First-principles data

[HSE] Sr₂ZrSnO₆ in C2/m: computed band gap = 5.83 eV
[LDA] C3H12AlN in R3m, +1.2% biaxial strain in the (11-20) plane (remark: doubtful): electron effective mass = 1.59 electron masses
[HSE] Nb₂CoAl₄ in Cm: magnetic moment = 0.26 μB per atom
[r²SCAN] Pb₅Sn₂S₇ in C2/m, at p = 2 GPa: median energy of the optical transitions = 2.734 eV
[r2SCAN+D4] C8H10N2O3 in Cc: computed smallest direct gap = 2.865 eV
[LDA] Y₃ScBi₄O₁₂ in Pm: computed smallest direct gap = 2.423 eV
[PET-MAD-S 1.6+D3(BJ) (machine-learned potential)] ZnAs2F12 in P-1: formation energy = -2.36 eV per atom
[GGA-PBEsol] KRb₂Ag₃O₆ in C2/m, C2/m ordered phase, 67% dissimilar pairs: electron effective mass = 0.70 electron masses
[r2SCAN+rVV10] CSe₂ in P4₂/mnm, at p = 4.5 GPa: lowest optical phonon at the zone centre (negative if imaginary) = 62.15 cm⁻¹
[HSE] WPd₄ in R3̄m: volume = 15.0 Å³ per atom
[r²SCAN] GdAgSe₂ in I4₁md: magnetic moment = 1.75 μB per atom
[r²SCAN] ScTi₂In₃ in Cmmm: volume = 20.1 Å³ per atom
[DD-r2SCANH] CClN in Pmmn: computed smallest direct gap = 9.934 eV
[r²SCAN] AuCuBr₆ in R3̄: formation energy = -0.27 eV per atom
[AM05] Mo2InC in P63/mmc: density of states within about 0.2 eV of the Fermi level = 0.629 states/eV per atom
[HSE06+D3(BJ)] Mo₂V₂STe₇ in P3m1, uniaxial [0001] strain of +1%, laterally clamped: computed band gap = 0.00 eV